r²SCAN run on NiPt4Al5 (P4/mmm, No. 123) finished: formation energy per atom = -0.92 eV/atom
rev-vdW-DF2 run on Ti4Fe (I4/m) finished: formation energy per atom = -0.18 eV/atom
PBEsol run on ditantalum pentoxide (Ta2O5) (Cmmm, No. 65), Cmmm starting structure finished: formation energy per atom = -2.88 eV/atom [experiment: Ta2O5 (phase not stated): formation enthalpy -489 kcal/mol (298 K)]
LDA run on TiRu5Si4 (P4/mmm) (remark: doubtful: it includes the strain energy of another functional's geometry) finished: formation energy per atom = -0.71 eV/atom
r2SCAN+rVV10 run on Zr4NiPd (P4/mmm, No. 123) finished: formation energy per atom = -0.37 eV/atom
optB88-vdW run on La2RhC (Immm, No. 71) finished: formation energy per atom = -0.34 eV/atom
PBEsol run on Sn2PbSi (C2/m, No. 12) finished: formation energy per atom = 0.24 eV/atom
HSE06 run on Pd2AuSn (Fm-3m, No. 225) finished: formation energy per atom = -0.52 eV/atom
r²SCAN run on Pb3TeO4I2 (Amm2, No. 38) finished: formation energy per atom = -1.19 eV/atom
r²SCAN run on lanthanum copper oxyselenide (LaCuOSe) (P4/nmm, No. 129) finished: formation energy per atom = -2.22 eV/atom
PET-MAD-S 1.6 (machine-learned potential) run on LiAgF2 (P63/mmc, No. 194) finished: formation energy per atom = -2.17 eV/atom
r²SCAN run on Co4Al4SiGe3 (I4mm) finished: formation energy per atom = -0.31 eV/atom